At the vdW-DF2 level, Ir substituting for Mo (site 1 of 2) in beta′-MoO3 (P21/c) (1 in 8) (remark: doubtful: the moment doesn't fit the electron count, so bands are partly filled on this k-mesh) shows a M_tot per cell of 2.778 μB and a highest spin magnetic moment among all atomic sites of 1.093 μB.
At the MACE-MPA-0 (machine-learned potential) level, a neutral Si vacancy (site 2 of 2) in Ta2MoSi2C5 (P3m1) (40-atom cell, from the pure elements) shows a ΔE_f of 3.8 eV.
According to r²SCAN+SOC, Si substituting for P in GaAl2PSb2 (Cm) (1 in 6) (remark: doubtful: it includes the strain energy of another functional's geometry) has an energy of substitution of 1.9 eV.
According to MACE-MPA-0 (machine-learned potential), Ba2IrBiO6 (P-1) has a mean atomic volume of 16 A^3/atom.
According to PET-OMat-S (machine-learned potential), indium substituting for tin in SnSiTe3 (P-1) (substitution level 1/6) has an energy of substitution of 0.1 eV.
According to PBEsol, BaLaFeO4 (100) (I4mm) (5.6 Å thick) has an electronic DOS in a window of about ±0.2 eV centered on the Fermi energy of 0.398 states/eV per atom, a degree of spin polarisation around E_F of -66.33 % and a highest spin magnetic moment among all atomic sites of 3.299 μB.
According to N12, a neutral cadmium vacancy in Mg4CdZnSe6 (P2/m) (relative to the pure elements, supercell of 48 atoms) (remark: doubtful: it includes the strain energy of another functional's geometry) has a ΔE_f of 2.1 eV.
At the r²SCAN+rVV10+SOC level, Ca2Cu8Al15Pb (C2) shows an electronic DOS in a window of about ±0.4 eV centered on the Fermi energy of 0.234 states/eV per atom.
According to HSE06, neutral aluminum on the titanium site in ZrTi2Al5 (C2/m) (relative to the pure elements, supercell of 32 atoms) (remark: doubtful: it includes the strain energy of another functional's geometry) has a ΔE_f of 0.4 eV.
At the PBEsol level, Li2TlAsSeS3 (Cm) shows a directional harmonic mean hole mass ⟨1/m_h*⟩⁻¹ of 0.459 m_0, a G_H of 13.63 GPa, an E_Hill of 35.38 GPa, a highest zone-center phonon frequency of the computed cell of 391.3 cm^-1, an alloy formation enthalpy from the I-42m parent compounds Li2TlAsS4 and Li2TlAsSe4 of 1.432 meV atom⁻¹ and a ν_H of 0.298.
According to optB88-vdW, Zr3Ti3GaSb2 (P-62m) has an electronic DOS in a window of about ±0.4 eV centered on the Fermi energy of 0.628 states/eV per atom.
According to HSE06, InGaNAs (Pmc21) has a computed widest gap in the density of states around E_F of 0.360 eV and a computed HOMO-LUMO gap of 0.360 eV.
At the HSE06 level, a (110) surface slab of TiV2 (about 9 Å thick, with zirconium in place of the outermost titanium) shows a computed band gap E_g of 0.0 eV.
At the r2SCAN level, a neutral gallium vacancy (site 4 of 4) in In2Ga4P5Sb (Cm) (36 atoms per supercell) (remark: doubtful: the moment doesn't fit the electron count, so bands are partly filled on this k-mesh) shows a M_tot per cell of 0.768 μB and a highest spin magnetic moment among all atomic sites of 0.109 μB.
According to WC, BaYPt2P2 (11-20) (P-3m1) (10.3 Å thick) (remark: doubtful: it includes the strain energy of another functional's geometry) has a specific surface energy of 1.3 J/m^2.
At the HSE12s level, the (100) surface of Al5NP3As (Imm2) (3.8 Å film) (remark: doubtful: it includes the strain energy of another functional's geometry) shows a specific surface energy of 0.8 J/m^2.